Simulation summary

monoclinic CdGeBr4 (C2/m, #12) was studied in HSE12s, where its mean electron mass equals 0.47 electron masses.

Within MS1, the (010) facet of monoclinic GeSiN2O (Cc, #9) (5.6 Å slab) is found to have an electron affinity of 3.92 eV.

Within evGW0@r2SCAN, Al substituting for Sn in LiSnBr3 (R3c) (1 in 8) is found to have a theoretical widest gap near the Fermi level of 3.253 eV and a theoretical gap between filled and empty levels of 3.253 eV.

A cobalt dopant on an iron site (next to 6 Fe, 4 Ti and 4 Zr) in tetragonal ZrTi2Fe3 (P4/mmm, #123) (1 in every 12 substituted) was studied in BEEF-vdW, where its density of states within about 0.4 eV of the Fermi level equals 0.621 states/eV per atom, its spin polarisation near the Fermi level equals 12.60 % and its largest spin moment on one atom equals 0.812 μB.

A sheet of Hf4S7Se (Cm) (1 layer) was studied in rVV10, where its hole mass (harmonic mean over directions) equals 0.247 m_e.

Within HSE12s, the (110) facet of NaCl-type NpTe (8.6 Å slab) (remark: doubtful: this k-mesh is coarse for a metal) is found to have a work function of 3.20 eV.

A 2D sheet of monoclinic WV3Se8 (Cm, #8) (1L) was studied in r2SCAN+rVV10, where its density of states within about 0.2 eV of the Fermi level equals 0.237 states/eV per atom, its spin polarisation near the Fermi level equals 1.43 % and its largest spin moment on one atom equals 1.202 μB.

Within DFT (PBEsol), a (100) film of Y3Sc7 (about 8 Å thick ({110} on the underlying cubic axes), with Zr for the outermost Sc) is found to have a mean distance to the nearest neighbour of 3.144 Å, a height between the outermost atoms of 6.654 Å and a distance from a replaced site to the nearest atom of the rest of the film of 2.987 Å.

tetragonal CaPdAgSi2 (I-4m2, #119) was studied in rMS-RPBEl, where its density of states within about 0.2 eV of the Fermi level equals 0.441 states/eV per atom.

Within r2SCAN+rVV10, the (010) surface of FeSbSe (P21/c) (6.0 Å film) is found to have an electron affinity of 4.71 eV.

trigonal Fe2Te (P-3m1, #164) was studied in rVV10 (remark: doubtful: it relaxed to a cell whose proportions differ from the given one's by over 8%), where its density of states within about 0.4 eV of the Fermi level equals 0.937 states/eV per atom, its spin polarisation near the Fermi level equals -21.61 % and its largest spin moment on one atom equals 2.214 μB.

Within DFT (r2SCAN), the (10-10) facet of hexagonal TaWCo4 (P63mc, #186) (4.0 Å slab) is found to have a net moment of 1.16 μB per atom.

Within DFT (PBEsol), orthorhombic Mo2WPt6Cu3 (Cmmm, #65) is found to have a density of states within about 0.4 eV of the Fermi level of 0.541 states/eV per atom.

Within PBEsol+DMFT, monoclinic MnAsSe (P21/c, #14) is found to have a largest lasting moment of a d shell in the paramagnet of 1.015 μB, a largest instantaneous moment of a d shell of 2.094 μB and a mass enhancement of the quasiparticles of 2.116.

A neutral titanium interstitial in monoclinic CuTi2O5 (C2/c, #15) (simulation box of 32 atoms) was studied in DFT (r2SCAN), where its theoretical widest gap near the Fermi level equals 0.306 eV and its theoretical gap between filled and empty levels equals 0.306 eV.

A lutetium dopant on a lanthanum site in cubic LaYIrZn (F-43m, #216) (1 in every 8 substituted) was studied in DFT (PBEsol), where its density of states within about 0.4 eV of the Fermi level equals 0.591 states/eV per atom.